Calculated properties

We ran OFR2 on MgInAl (I4mm) and found that its electronic DOS in a window of about ±0.4 eV centered on the Fermi energy is 0.448 states/eV per atom.

We ran PBEsol on a (1 0 0)-oriented KMnSb surface (P4/nmm) (11.4 Å film) (remark: not the ground state) and found that its electronic DOS in a window of about ±0.2 eV centered on the Fermi energy is 0.686 states/eV per atom, its degree of spin polarisation around E<sub>F</sub> is -6.30 % and its highest spin magnetic moment among all atomic sites is 3.693 μB.

When V<sub>5</sub>MoFe<sub>4</sub> (P4/mmm) is calculated with PBEsol, the formation energy from the elements is -0.14 eV atom⁻¹.

When Pt substituting for V in A15 V3Ir (Pm-3n) (1 in 24) is calculated with TM (remark: doubtful: it includes the strain energy of another functional's geometry), the substitutional energy is 0.35 eV.

We ran HSE06 on a (1 0 0) slab of baryte (BaSO<sub>4</sub>) (13.3 Å film) and found that its valence band maximum below the vacuum level is 6.29 eV.

When the In<sub>Zn</sub> defect (site 3 of 3) in Zn<sub>7</sub>Al (P-6m2) (1 in 21) is calculated with LDA, the electronic DOS in a window of about ±0.4 eV centered on the Fermi energy is 0.263 states/eV per atom.

We ran PBEsol on a (1 1 0)-oriented CuInSn<sub>2</sub> surface (P4/mmm) (9.1 Å film) and found that its WF is 4.05 eV.

When a (1 0 0)-oriented Tc<sub>2</sub>P<sub>3</sub> surface (C2/m) (20.4 Å film) is calculated with r2SCAN+SOC, the WF is 5.23 eV.

We ran HSE06 on a (1 1 0)-oriented Ta<sub>5</sub>Ru surface (P4/mmm) (11.3 Å film) and found that its WF is 4.73 eV.

When a neutral Ce vacancy in CeCu2Si2 (#139) (relative to the pure elements, supercell of 25 atoms) is calculated with r2SCAN, the formation energy is 4.50 eV.

We ran HSE06 on the Sr<sub>Ti</sub> defect in delta′-Ti<sub>2</sub>N (I4<sub>1</sub>/amd) (1 in 20) and found that its substitutional energy is 4.80 eV.

When La<sub>2</sub>Pt<sub>3</sub>NiGa<sub>4</sub> (P-4m2) is calculated with N12, the electronic DOS in a window of about ±0.4 eV centered on the Fermi energy is 0.718 states/eV per atom.